DFT results

Formula  Space group  Method  Density ρ [g/cm3]  Energy above the convex hull of competing phases [meV atom⁻¹]  Atomization energy per atom [eV per atom]
Ca2LaBr6  P21/m  r²SCAN+rVV10  3.90  27  4.15